DFT results

HSE06 predicts that N on O's site in amorphous InGaZnO4 (at an O site originally bonded to Ga at 1.84 Å, Ga at 1.88 Å, Zn at 2.03 Å, Fermi level at the conduction band minimum, against ½N2 and ½O2) (remark: a learned potential made the glass; not checked against measurements, and a related check on crystals missed; one site in one model) has a defect formation energy E^f[X^q] for q = +1 of 5.68 eV and a defect formation energy E^f[X^q] for q = -1 of 3.89 eV.